Computed values

## cuprostibite (Cu2Sb), r2SCAN structure
LAK + Boltzmann transport with a constant mean free path results
remark: the same calculation in r2SCAN missed its lab check
apparent carrier density from the size of the mean Hall coefficient at 295 K: 4.59 ×10²² cm⁻³
Hall mobility at 295 K per nm of mean free path: 1.15 cm²/(V s)

## Sb (Pm-3m), r2SCAN structure
HSE06 + Boltzmann transport with a constant mean free path results
remark: the same calculation in r2SCAN missed its lab check; without dispersion, so weakly bound layers or chains may lie too far apart; the lattice has imaginary phonons at 295 K in one or more functionals
apparent carrier density from the size of the mean Hall coefficient at 295 K: 38.9 ×10²² cm⁻³
Hall mobility at 295 K per nm of mean free path: 0.225 cm²/(V s)

## CaTl3 (Pm-3m), r2SCAN structure
PBEsol + Boltzmann transport with a constant mean free path results
remark: the same calculation in r2SCAN missed its lab check
apparent carrier density from the size of the mean Hall coefficient at 295 K: 5.89 ×10²² cm⁻³
Hall mobility at 295 K per nm of mean free path: 1.08 cm²/(V s)

## MnP-type WP (Pnma), r2SCAN structure, axes b < a < c
PBEsol + Boltzmann transport with a constant mean free path results
remark: the same calculation in r2SCAN missed its lab check; so anisotropic that a polycrystal's value can lie far from the mean
apparent carrier density from the size of the mean Hall coefficient at 295 K: 2.63 ×10²² cm⁻³
Hall mobility at 295 K per nm of mean free path: 1.44 cm²/(V s)

## NbIr (Pmma), r2SCAN structure, axes b < c < a
HSE06 + Boltzmann transport with a constant mean free path results
remark: the same calculation in r2SCAN missed its lab check
apparent carrier density from the size of the mean Hall coefficient at 295 K: 8.10 ×10²² cm⁻³
Hall mobility at 295 K per nm of mean free path: 0.896 cm²/(V s)

## Na2Ca2Ta3O10 (I4/mmm), r2SCAN structure
r2SCAN + spin-orbit coupling + Boltzmann transport with a constant mean free path results
remark: the same calculation in r2SCAN missed its lab check; the mean Hall coefficient's sign depends on the scattering that is assumed; may not be converged; so anisotropic that a polycrystal's value can lie far from the mean; numerically unsure, as it hardly conducts in one direction
apparent carrier density from the size of the mean Hall coefficient at 295 K: 0.173 ×10²² cm⁻³

## YGaI (P-3m1), r2SCAN structure
r2SCAN + Boltzmann transport with a constant mean free path results
remark: this method missed its lab check; without dispersion, so weakly bound layers or chains may lie too far apart; the bands' parts of the mean Hall coefficient nearly cancel, so unequal scattering could change even its sign; so anisotropic that a polycrystal's value can lie far from the mean
apparent carrier density from the size of the mean Hall coefficient at 295 K: 0.451 ×10²² cm⁻³
Hall mobility at 295 K per nm of mean free path: 1.27 cm²/(V s)

## Sc3Cu4Si4 (Immm), r2SCAN structure, axes a < b < c
HSE06 + Boltzmann transport with a constant mean free path results
remark: the same calculation in r2SCAN missed its lab check; so anisotropic that a polycrystal's value can lie far from the mean
apparent carrier density from the size of the mean Hall coefficient at 295 K: 0.768 ×10²² cm⁻³
Hall mobility at 295 K per nm of mean free path: 2.84 cm²/(V s)